{"compound": "SiH2(NHtBu)2 adsorbed on fluorinated monoclinic ZrO2(-111), with 18.0 F per nm²", "system": "coverage 0.75 per nm², intact", "method": "HSE06-D3//r²SCAN+rVV10", "remark": "not checked against measurements; the surface is metastable, as it has a lower form; a bond of the surface opens", "E_slab+ads − E_slab − E_ads,free [eV]": -1.32}
{"compound": "Cu substituting for Si at the (011) twin boundary in MnP-type NiSi", "system": "one solute atom per 0.66 nm²", "method": "r²SCAN", "remark": "not checked against measurements", "Rice-Wang embrittlement energy per solute atom, signed negative for embrittlers and positive for cohesion enhancers, solute at its lowest-energy site on either fracture surface [eV]": -0.16, "change in work of separation per area, solute in the most favourable surface site on either side of the fracture [J/m^2]": -0.04, "energy to transfer the solute from a substitutional site in bulk NiSi to its most stable site on either fracture surface [eV]": -0.06}
{"compound": "Ni adatom on Ni/Si-terminated fluorite NiSi2(110)", "system": "bulk-terminated surface", "method": "RPBE", "remark": "the same calculation in r2SCAN missed its lab check on pure metals' adatoms; which defect holds an off-stoichiometry is unsure; this ideal face wouldn't be stable in equilibrium", "activation energy for diffusion along [-110] (formation + migration), stoichiometric crystal at 300 °C [eV]": 2.08}
{"compound": "amorphous SiO2 surface bearing 4.1 OH groups per nm²", "system": "reaction O-H* + Ru(EtCp)(dmpd) → O-Ru(EtCp)* + Hdmpd (Ru(EtCp)(dmpd) = (2,4-dimethylpentadienyl)(ethylcyclopentadienyl)ruthenium) at a full inhibitor layer of (dimethylamino)trimethylsilane (bound by SiMe3(NMe2) + H* → SiC3H9* + C2H7N; 2.8 per nm²), less one molecule per cell,, 1.45 nm² of surface per supercell", "method": "rev-vdW-DF2//r²SCAN+rVV10", "remark": "not checked against measurements; one patch of a glass that a learned potential made; the slab has a lower form", "adsorbed-product state energy with respect to the isolated reactants [eV]": 0.22, "reaction energy from the separated reactants to the separated products [eV]": 1.40}
{"compound": "wurtzite GaN with Ca on 6.25% of the cation sites and compensating vacancies on 2.08% of the N sites", "system": "stress-free, one quasi-random Ga45Ca3N47 cell", "method": "r²SCAN+rVV10", "volume per cation [Å³]": 23.31, "ratio of lattice constants c/a": 1.620, "average internal parameter u": 0.3799}
{"compound": "the aqueous conversion of [NiCl2(OH)(H2O)3]⁻ (octahedral, triplet) to [NiCl2(OH)(H2O)2]⁻ (square pyramidal, triplet)", "system": "balanced by liquid water", "method": "LC-ωPBE-D3(BJ)/SMD//B3LYP-D4 with no outer waters", "remark": "not checked against measurements", "ΔG°(25 °C) [kJ mol⁻¹]": -3.6}
{"compound": "the reaction cyclo[CCHCHCHCHCH]* + O* → cyclo[CCHCHCCHCH]* + OH* on W(110)", "method": "rev-vdW-DF2", "remark": "not checked against measurements", "reaction energy relative to isolated adsorbed species, without coadsorbate interactions [eV]": 1.18}
{"compound": "the gas-phase reaction AgBr → Ag + Br", "method": "PBE0-D3(BJ)", "bond-breaking enthalpy at 298 K [kJ mol⁻¹]": 269.3, "ΔrS(298 K, 1 bar) [J/(mol K)]": 91}
{"compound": "a-Si3N4 surface bearing 4.3 NH2 groups and 4.3 NH groups per nm²", "system": "reaction [C2H3O2]* + Mo(C6H6)2 → [C2H3O2]Mo(C6H6)* + C6H6 at a full inhibitor layer of acetic acid (bound by AcOH + NH2* → C2H3O2* + NH3; 4.3 per nm²), 1.16 nm² of surface per supercell", "method": "r²SCAN+rVV10", "remark": "not checked against measurements; from a constrained structure, not a true saddle; its edge-sharing tetrahedra may be unusually reactive; one patch of a glass that a learned potential made; the slab has a lower form; the true top may be higher", "transition-state energy relative to the adsorbed state [eV]": 0.80}
{"compound": "the aqueous cleavage of the Ge-Si bond of Ge(SiH3)F2-SiH3 (a cluster model of SiGe) by HF", "system": "3 further explicit waters, etchant at 1 mol/L, direct path with no adduct", "method": "PBE0-D3(BJ)/SMD//B3LYP-D4", "remark": "this method missed its lab check", "Gibbs energy change ΔG for forming the prereaction complex from the separated reactants at 25 °C [kJ mol⁻¹]": 24.5, "Gibbs energy of activation Δ‡G with respect to the separate reactants (Ge-F forms as Ge-Si breaks, transfer of 3 H, T = 25 °C) [kJ mol⁻¹]": 164.2, "G(product complex) − G(separated reactants) at 25 °C [kJ mol⁻¹]": 10.2}
{"compound": "amorphous HfO2 bearing 6.7 OH groups per square nanometer", "system": "surface Hf atom (bonded to 6 O, and to O of the adsorbate; 3.1 Å below the adsorbate-free surface's top heavy atom) beside intact adsorbed MoO2Cl2, 0.84 nm⁻² coverage", "method": "r²SCAN+rVV10", "remark": "one small patch, and a learned potential made the glass", "length of the shortest hafnium–oxygen bond [Å]": 2.05, "max. Hf-O bond distance [Å]": 2.22, "Hf–O bond length to the adsorbate [Å]": 2.21}
{"compound": "isolated neutral Ne–Ti diatomic system", "system": "lowest-lying state found, measured from the free-atom dissociation limit", "method": "scalar-relativistic r²SCAN", "remark": "not checked against measurements; r2SCAN's free Ti atom has a configuration that isn't the lowest in CCSD(T)", "pair potential V(r) at r = 2.2 Å [eV]": 0.280, "pair potential V(r) at r = 2.4 Å [eV]": 0.136, "pair potential V(r) at r = 2.6 Å [eV]": 0.068, "pair potential V(r) at r = 2.8 Å [eV]": 0.033}